## hydroxylated α-cristobalite SiO₂(101) (single silanols, 4.9 OH/nm²), band of the B-O stretch of O bonded to B and Hf (mixed with the B-O stretch of OH bonded to B and Hf; B-O stretch of O bonded to B and Si; one mode per cell) at the reacting site after the step B-O-H* + HfCl4 → B-O-HfCl3* + HCl (earlier: BCl3 binds at O-H and loses Cl as HCl, then H2O replaces the grafted group's Cl with OH, releasing HCl (twice)), 1.6 nm² surface cell
r²SCAN+rVV10 results
remark: such values missed their lab check in r2SCAN+rVV10; the product may have lower forms
ω_harm: 1247 cm⁻¹
harmonic freq. (deuterated, H → D): 1243 cm⁻¹